DFT-r2SCAN run on MoC (P-6m2), aluminum substituting for molybdenum (remark: not checked against measurements) finished: solution energy (against bulk Al and bulk Mo) = 2.87 eV
scalar-relativistic CCSD(T) run on single gas-phase pair of neutral Cr and Ir atoms, lowest electronic state found, classical scattering by the repulsive part of the potential, by centre-of-mass energy (remark: not checked against measurements) finished: momentum-transfer cross section (at 100 eV) = 3.99 Å², momentum-transfer cross section (at 300 eV) = 2.65 Å², momentum-transfer cross section (at 1000 eV) = 1.55 Å², momentum-transfer cross section (at 3000 eV) = 0.852 Å²
HSE06 + transition-state theory with a kT/h prefactor run on O-vacancy center near the dielectric/semiconductor interface of HfO2/SiO2/s-Si0.75Ge0.25(001) (strained to Si), 2.6 Å into the amorphous SiO2 from interface 1, the upper (001) face of Si0.75Ge0.25 against SiO2, total charge +1, reaction: among the atoms of Si-H-Si, a step that breaks Si-H and forms O-H (remark: one path at one site in one model; a more direct path may be much lower; not checked against measurements) finished: log10 of the zero-point-corrected forward rate per second (at 125 °C) = -18.4, log10 of the zero-point-corrected forward rate per second (at 400 °C) = -5.4, log10 of the zero-point-corrected reverse rate per second (at 125 °C) = -2.9, log10 of the zero-point-corrected reverse rate per second (at 400 °C) = 3.8
ωB97M-V//ωB97X-D3(BJ) run on gas-phase dissociation n-C6H14⁺ → nBu⁺ (rearranged) + C2H5, parent molecule: hexane (remark: not checked against measurements) finished: dissociation energy at 0 K = 0.80 eV
CCSD(T)//ωB97X-D3(BJ) run on gas-phase dissociation MoEtCl3 → MoCl3 + C2H5 (remark: not checked against measurements) finished: bond dissociation energy at 0 K = 2.21 eV
HISS run on InGaZnO4 (P2/m), indium-site vacancy, with its cations ordered, on the In site with 6 O neighbours at a mean 2.19 Å, net spin 2 μB at charge -1 and 1 μB at charge -2 (remark: one charge is never the lowest (negative U); such values missed their lab check) finished: relaxation energy (charge -1, from the geometry of charge -2) = 1.27 eV, Huang Rhys factor (charge -1, from the geometry of charge -2) = 40, effective phonon energy (charge -1, along the -1/-2 configuration coordinate) = 28 meV, relaxation energy (charge -2, from the geometry of charge -1) = 1.38 eV, Huang Rhys factor (charge -2, from the geometry of charge -1) = 37, effective phonon energy (charge -2, along the -1/-2 configuration coordinate) = 33 meV
transition-state theory on rev-vdW-DF2//r²SCAN+rVV10 run on amorphous Si3N4 with 4.3 NH2 and 4.3 NH per nm², reaction Ru(tmm)(CO)3 → Ru(tmm)(CO)2* + CO (Ru(tmm)(CO)3 = tricarbonyl(trimethylenemethane)ruthenium) at a full inhibitor layer of hexafluoroacetylacetone (enol) (bound by Hhfac + NH2* → C5HO2F6* + NH3; 1.7 per nm²), less one molecule per cell,, 1.16 nm² cell, gas at 10 Pa (remark: not checked against measurements; an unconfirmed saddle; its edge-sharing tetrahedra may be unusually reactive; one patch of a glass that a learned potential made; the slab has a lower form; with estimated vibrations) finished: log10 of the net rate per site in s⁻¹, ignoring competing reactions (150 °C) = -15.5, log10 of the net rate per site in s⁻¹, ignoring competing reactions (250 °C) = -12.6, log10 of the net rate per site in s⁻¹, ignoring competing reactions (350 °C) = -10.6
a collision-limit estimate on CCSD(T)//PBE0-D3(BJ) run on gas-phase reaction Rh(EtCp)(CO)2 → Rh(EtCp)(CO) + CO (remark: not checked against measurements; a ground state's spin is unsure) finished: log10 of an upper bound on the high-pressure rate constant in s⁻¹ (200 °C) = -6.4, log10 of an upper bound on the high-pressure rate constant in s⁻¹ (300 °C) = -2.1, log10 of an upper bound on the high-pressure rate constant in s⁻¹ (400 °C) = 0.9
DFT-r2SCAN run on polar orthorhombic (Pca21) HfO2 with Y on 6.25% of the cation sites, compensating vacancies on 1.56% of the O sites and uncompensated vacancies on 1.56% of the O sites, stress-free, one quasi-random Hf30Y2O62 cell (remark: not checked against measurements) finished: mean static permittivity (at fixed strain) = 21.8, mean optical permittivity = 4.82, static permittivity along the long axis a (at fixed strain) = 19.1, static permittivity along b (at fixed strain) = 23.3, static permittivity along the polar axis c (at fixed strain) = 22.8
PBEsol ΔSCF on r²SCAN+rVV10 geometries run on amorphous SiO2 with 4.1 OH per nm², C atom (in C4H12N, which has no bond to the surface; bonded to N and 3 C) of reacted tBuNH2 (turned into C4H12N (with H from the slab, with no bond to the surface)), coverage 0.69 per nm² (remark: its lab check passed, but had no case like this; one small patch, and a learned potential made the glass; the surface is metastable, as it has a lower form; other products may be lower) finished: core-level C 1s binding energy (from the vacuum level of the adsorbate-free surface, calibrated to one measured line) = 292.52 eV
rev-vdW-DF2 on r²SCAN+rVV10 geometries run on amorphous SiOCN with 11 at.% H (Si40O40N18C10H14 model), reaction Si-O + H2 → Si-H + H-O of one molecule with one Si-O bond, at the bond with the lowest transition state found (remark: barely checked against measurements; the glass is a bond-switching model; probably about 0.2 eV too low, to judge by coupled cluster on molecules) finished: activation barrier (from the molecule's lowest state beside the bond) = 1.88 eV
RPBE on rescaled PBEsol geometries run on Ru (20-21) surface (P6_3/mmc), unreconstructed, terrace ending in a close pair of planes, vicinal to (10-10), second lowest-energy edge termination in PBEsol, whose least coordinated atom is Ru with 6 neighbours (remark: not checked against measurements) finished: surface energy = 3.02 J/m²
RPBE on r²SCAN+rVV10 geometries run on single Li adatom on a free-standing pristine 1H-MoTe2 monolayer (remark: the same calculation in r2SCAN+rVV10 missed its lab check) finished: binding energy (at its deepest site, against the free atom, positive if bound) = 1.02 eV, energy relative to the free atom (at the transition state for passing through) = 0.37 eV
LC-ωPBE-D3(BJ)/SMD//B3LYP-D4 run on NH3-facilitated water attack on cluster-modeled SiO2 (Si(OSiH3)2(OH)-OSiH3) with Si-O bond rupture in an aqueous medium, 3 further explicit waters, etchant at 1 mol/L, associative path (remark: this method missed its lab check) finished: Gibbs energy barrier at 25 °C (largest rise from the reactants or any minimum reached first) = 59.0 kJ/mol, log10 of the Eyring rate per bond in s⁻¹ (25 °C, 1 mol/L of etchant) = 2.5
binary-encounter-Bethe (BEB) theory on Hartree-Fock orbitals with an ωB97M-V threshold run on gaseous InMe(NHMe), name: methyl(methylamido)indium (remark: not checked against measurements) finished: total electron-impact ionization cross section at 8 eV = 0.130 Å², total electron-impact ionization cross section at 10 eV = 0.599 Å², total electron-impact ionization cross section at 12 eV = 1.35 Å², total electron-impact ionization cross section at 15 eV = 2.56 Å², total electron-impact ionization cross section at 20 eV = 5.24 Å², total electron-impact ionization cross section at 30 eV = 8.84 Å²
RPBE-D3//r²SCAN+rVV10 run on CF2 on an aminated monoclinic HfO2(001) slab with 3.8 bridging NH2 and 3.8 bridging OH per nm², coverage 0.95 per nm², intact (remark: not checked against measurements; the surface is metastable, as it has a lower form; at best metastable, as a reacted form is lower in r2SCAN+rVV10; a bond of the surface opens) finished: adsorption energy (negative if bound) = -1.22 eV
transition-state theory on rev-vdW-DF2//r²SCAN+rVV10 run on bare (110) face of molybdenum, reaction HfCpCl3 → C5H4Cl3Hf* + H* (by C-H scission; HfCpCl3 = trichloro(cyclopentadienyl)hafnium), 1.12 nm² cell, gas at 10 Pa (remark: this method missed its lab check on sticking probabilities; a lower path may exist; other bonds change too; with estimated vibrations) finished: log10 of the reverse rate constant in s⁻¹ (250 °C) = 5.9, log10 of the reaction probability per collision (250 °C) = 0.0
RPBE//r²SCAN+rVV10 run on H-terminated Si(001)-(2×1) except at the reaction site, reaction SiH3CH3(g) → SiH3* + CH3* (dissociative adsorption) at the two atoms of one dimer (bare Si and bare Si), 2.36 nm² cell (remark: r2SCAN+rVV10 missed its lab check on barriers) finished: activation barrier (from the adsorbed state) = 1.22 eV, transition-state energy (relative to the separated reactants) = 1.41 eV, reverse barrier = 3.10 eV, overall barrier (largest rise from any state to a later one) = 1.41 eV
ωB97M-V//PBE0-D3(BJ) run on gas-phase reaction Mo(iPr-amd)3 + NH3 → Mo(NH2)(iPr-amd)2 + HiPr-amd, iPr-amd: N,N'-diisopropylacetamidinato (remark: not checked against measurements; the saddle lies below the separated products; the barrier from the reactants' complex may be much higher) finished: activation enthalpy at 298 K (one step, from separated reactants) = 18.5 kJ/mol, Gibbs energy of activation at 298 K and 1 bar (one step, from separated reactants) = 71 kJ/mol, Gibbs energy of activation at 500 K and 1 bar (one step, from separated reactants) = 106 kJ/mol, Gibbs energy of activation at 700 K and 1 bar (one step, from separated reactants) = 139 kJ/mol
transition-state theory on optB88-vdW//r²SCAN+rVV10 run on bare (111) face of copper, HfCl4 adsorbed on a full inhibitor layer of pyridine (bound by pyridine → C5H4N* + ½ H2; 4.7 per nm²), less one molecule per cell,, 1.48 nm² cell (remark: not checked against measurements; it binds more strongly between the inhibitors; rates may be too high at low temperature; with estimated vibrations) finished: Arrhenius activation energy of molecular desorption (250 °C) = 0.72 eV, log10 of the rate constant of molecular desorption in s⁻¹ (150 °C) = 7.3, log10 of the rate constant of molecular desorption in s⁻¹ (250 °C) = 9.0, log10 of the rate constant of molecular desorption in s⁻¹ (350 °C) = 10.1
DFT-r2SCAN run on Ti3SiC2 (P63/mmc), Al on Ti's site, the lowest of the inequivalent sites finished: Bader charge of Al = 2.30 e, magnetic moment of Al = 0.0 μB, relaxation volume = -0.3 Å³, shortest Al-C distance = 2.04 Å
HISS run on interstitial O2 molecule in amorphous In-Ga-Zn oxide (In:Ga:Zn = 1:3:6) (remark: a learned potential made the glass; not checked against measurements, and a related check on crystals missed) finished: standard deviation over sites beside voids of the transition level (0/-2) = 0.33 eV, standard deviation over sites beside voids of the transition level (0/-1) = 0.38 eV, standard deviation over sites beside voids of the transition level (-1/-2) = 0.41 eV
scalar-relativistic PBE0 run on single gas-phase pair of neutral Ca and In atoms, lowest electronic state found, head-on collision, by centre-of-mass energy (remark: not checked against measurements) finished: distance of closest approach (at 1 eV) = 2.340 Å, distance of closest approach (at 3 eV) = 2.095 Å, distance of closest approach (at 10 eV) = 1.757 Å, distance of closest approach (at 30 eV) = 1.439 Å, distance of closest approach (at 100 eV) = 1.107 Å, distance of closest approach (at 300 eV) = 0.835 Å
HSE06 on r²SCAN geometries run on CdTe (F-43m), coherent twin boundary on (111), a rotation twin, under 3% compressive strain along the plane's normal, counting the work against that constant stress, repeated every 36 Å (remark: not checked against measurements; a shift away from the gap comes only from the repetition) finished: calculated band gap narrowing = -0.012 eV, valence band edge relative to the perfect crystal's = -0.006 eV, conduction band edge relative to the perfect crystal's = 0.007 eV